Calculated properties

Formula; Space group; Case; Functional; Remark; Result
InAuNi2; P4/mmm; in the unit cell of Pd2AuIn; r2SCAN-L; -; "density of states within about 0.2 eV of the Fermi level 0.463 states/eV per atom; largest spin moment on one atom 0.000 μB"
Cu2SrBaSi2; P-3m1; -; LDA; -; density of states within about 0.2 eV of the Fermi level 0.684 states/eV per atom
Ru3CaB2; P6/mmm; -; LDA; -; density of states within about 0.2 eV of the Fermi level 0.972 states/eV per atom
TlSiP; R3m; in the unit cell of AlSiP; PBEsol; -; density of states within about 0.2 eV of the Fermi level 0.071 states/eV per atom
CoTe5; P2/m; -; LDA; -; density of states within about 0.2 eV of the Fermi level 0.625 states/eV per atom
GaNi4Hf; Cmmm; -; HSE06; -; density of states within about 0.2 eV of the Fermi level 0.476 states/eV per atom
Ga4PtCu3; P4/mmm; -; LDA; doubtful; density of states within about 0.2 eV of the Fermi level 0.342 states/eV per atom
ScS; P63/mmc; -; r2SCAN+rVV10; -; "density of states within about 0.2 eV of the Fermi level 0.534 states/eV per atom; mean Fermi velocity 4.354 10⁵ m/s"
A15 V3Si; -; under uniaxial strain of -1% in the [110] direction; LDA; -; "density of states within about 0.2 eV of the Fermi level 1.411 states/eV per atom; energy relative to the unstrained cell -0.835 meV/atom; uniaxial stress, positive in tension -0.699 GPa"
AlTi; P63/mmc; -; MS-B86bl; -; "density of states within about 0.2 eV of the Fermi level 1.058 states/eV per atom; mean Fermi velocity 3.190 10⁵ m/s"
SnAlPd; F-43m; -; LDA; -; "density of states within about 0.2 eV of the Fermi level 0.328 states/eV per atom; mean Fermi velocity 10.15 10⁵ m/s"
Ge2S2SeTe; P3m1; -; HSE06; -; density of states within about 0.2 eV of the Fermi level 0.372 states/eV per atom